| compound | space group | method | result |
|---|---|---|---|
| Li3BaTcN3 | R-3 | r2SCAN shifted to the HSE06 gap | refractive index at 589 nm (across c) 3.01; refractive index at 589 nm (along c) 3.05 |
| In2NpI4Br2 | C2/m | r2SCAN+rVV10 shifted to the HSE06 gap | refractive index at 589 nm (at 39° from c) 2.49; refractive index at 589 nm (along b) 2.50; refractive index at 589 nm (at 50° from a) 2.73 |
| Li2H4TeO6 | C2/c | r2SCAN+rVV10 shifted to the HSE06 gap | refractive index at 589 nm (along b) 1.72; refractive index at 589 nm (at 37° from a) 1.73; refractive index at 589 nm (at 32° from c) 1.75 |
| Cs2Bi2PaS6 | C2/m | r2SCAN+rVV10 shifted to the HSE06 gap | refractive index at 589 nm (perpendicular to the ab plane) 2.30; refractive index at 589 nm (along a) 2.60; refractive index at 589 nm (along b) 2.62 |
| NaCaAlCl6 | P312 | r2SCAN+rVV10 shifted to the HSE06 gap | refractive index at 589 nm (across c) 1.72; refractive index at 589 nm (along c) 1.69 |
| C12H8N2O6U | Cc | r2SCAN+rVV10 shifted to the HSE06 gap | refractive index at 589 nm (along b) 1.69; refractive index at 589 nm (at 35° from c) 1.88; refractive index at 589 nm (at 27° from a) 1.91 |
| C4H7N3O2S | P2/c | r2SCAN+rVV10 shifted to the HSE06 gap | refractive index at 589 nm (along b) 1.71; refractive index at 589 nm (at 47° from a) 1.95; refractive index at 589 nm (at 39° from c) 2.04 |
| Sn3O4 | P42/mbc | r2SCAN shifted to the HSE06 gap | refractive index at 589 nm (across c) 2.38; refractive index at 589 nm (along c) 2.42 |
| TlBiMgBr6 | P-31c | r2SCAN shifted to the HSE06 gap with spin–orbit coupling | refractive index at 589 nm (across c) 2.32; refractive index at 589 nm (along c) 2.28 |
| AuSiAs | C2 | r2SCAN shifted to the HSE06 gap | refractive index at 589 nm (at 40° from a) 4.21; refractive index at 589 nm (along b) 4.98; refractive index at 589 nm (at 11° from c) 5.55 |
| M-SmTaO4 | - | r2SCAN shifted to the HSE06 gap | refractive index at 589 nm (along b) 2.04; refractive index at 589 nm (at 55° from a) 2.04; refractive index at 589 nm (at 15° from c) 2.13 |
| Na5EuNbP4 | Cc | r2SCAN shifted to the HSE06 gap | refractive index at 589 nm (at 18° from a) 2.67; refractive index at 589 nm (along b) 2.69; refractive index at 589 nm (at 17° from c) 3.00 |
| RbAg2Cl3 | Immm | r2SCAN+rVV10 shifted to the HSE06 gap | refractive index at 589 nm (along a) 1.81; refractive index at 589 nm (along b) 1.90; refractive index at 589 nm (along c) 1.91 |
| Sr2MgHfS5 | Cmc2_1 | r2SCAN shifted to the HSE06 gap | refractive index at 589 nm (along a) 2.53; refractive index at 589 nm (along b) 2.51; refractive index at 589 nm (along c) 2.37 |
| Sr2CdBiAs | Cmc2_1 | r2SCAN+rVV10 shifted to the HSE06 gap | refractive index at 589 nm (along a) 4.04; refractive index at 589 nm (along b) 4.13; refractive index at 589 nm (along c) 3.77 |
| C28H28Cl6Fe2N4O2S2 | P-1 | r2SCAN+rVV10 shifted to the HSE06 gap | refractive index at 589 nm (at 31° from c) 1.79; refractive index at 589 nm (at 33° from b) 1.80; refractive index at 589 nm (at 61° from b) 1.89 |